| Compound | System | Method | Remark | Result |
|---|---|---|---|---|
| transfer of one iodine atom from SiI2N(C(CH3)(NCH3))(CH3)* to the Si-terminated (011) face of RhSi (MnP structure, b < a < c) to leave SiIN(C(CH3)(NCH3))(CH3)* | - | rev-vdW-DF2 | this method missed its lab check; the saddle has no imaginary mode on a rigid slab | forward activation barrier from the adsorbed reactant 0.00 eV |
| decomposition of surface-bound CH3C(CH2)C(CH2)(CH3)O to surface-bound CH3C(CH)C(CH2)(CH3)O and hydrogen adatom on Ru(0001) | - | r2SCAN+rVV10//rev-vdW-DF2 | the same calculation in rev-vdW-DF2 missed its lab check | forward activation barrier from the adsorbed reactant 0.42 eV |
| decomposition of surface-bound NH2NH to surface-bound NH2N and hydrogen adatom on Mo(110) | - | optB88-vdW//rev-vdW-DF2 | the same calculation in rev-vdW-DF2 missed its lab check | forward activation barrier from the adsorbed reactant 1.08 eV |
| splitting of chemisorbed AlI3 into adsorbed AlI2 and an iodine adatom on Al-terminated Al3Ti(110) | - | optB88-vdW//rev-vdW-DF2 | the same calculation in rev-vdW-DF2 missed its lab check; it probably has a faster way to split | forward activation barrier from the adsorbed reactant 0.00 eV; transition-state energy relative to the gas-phase reactant -2.37 eV |
| cyclo[CCCH2CHCCCHCH2]_ad → CCHCH2CCCH2CHC_ad on the (211) surface of Rh | - | r2SCAN+rVV10//rev-vdW-DF2 | the same calculation in rev-vdW-DF2 missed its lab check; the slab's lower magnetic state isn't used | forward activation barrier from the adsorbed reactant 0.91 eV |
| bond scission of adsorbed C2H5 that gives CH3* and CH2* on the Si-terminated (110) surface of Mo5Si3 | - | r2SCAN+rVV10//rev-vdW-DF2 | the same calculation in rev-vdW-DF2 missed its lab check | forward activation barrier from the adsorbed reactant 2.28 eV |
| decomposition of adsorbed SiI3OC(CH3)(CHC(CH3)(O)) to adsorbed acetylacetonate and adsorbed SiI3 on the ruthenium/silicon-terminated (110) face of RuSi in the CsCl structure | acac: acetylacetonate | r2SCAN+rVV10//rev-vdW-DF2 | the same calculation in rev-vdW-DF2 missed its lab check; a lower, chelated state may have been missed; it probably has a faster way to split; only an estimate, as no saddle converged | forward activation barrier from the adsorbed reactant 0.64 eV |
| CHOH* → CH* + OH* on Si-terminated PtSi(011) (b < a < c) | - | optB88-vdW//rev-vdW-DF2 | the same calculation in rev-vdW-DF2 missed its lab check | forward activation barrier from the adsorbed reactant 0.75 eV |
| surface reaction C2H5(a) → CH3(a) + CH2(a) on ZrSi2(021) terminated by Si (cell with c < a < b) | - | rev-vdW-DF2 | this method missed its lab check | forward activation barrier from the adsorbed reactant 2.26 eV |
| bond-breaking step that turns adsorbed CNH into adsorbed CN plus hydrogen adatom on Al/Ir-terminated IrAl(110) | - | r2SCAN+rVV10//rev-vdW-DF2 | the same calculation in rev-vdW-DF2 missed its lab check | forward activation barrier from the adsorbed reactant 1.00 eV |
| elementary step SiCl2I2* + * → SiClI2* + Cl* on tetragonal MoSi2(112) with Si termination | - | r2SCAN+rVV10//rev-vdW-DF2 | the same calculation in rev-vdW-DF2 missed its lab check; an adsorbate has partly split; the path may rise further; the barrier may be far too high, as the path may not begin at the reactant's lowest pose; only an estimate, as no saddle converged | forward activation barrier from the adsorbed reactant 0.45 eV |
| formation of SiI2* and an adsorbed iodine atom from SiI3* on silicon-terminated C49-type TiSi2(021) (Miller indices for a < c < b) | - | rev-vdW-DF2 | this method missed its lab check; the surface itself rearranges; an adsorbate has partly split; DFT didn't follow the whole path; the saddle is mainly another motion than the bond's breaking | forward activation barrier from the adsorbed reactant 0.02 eV |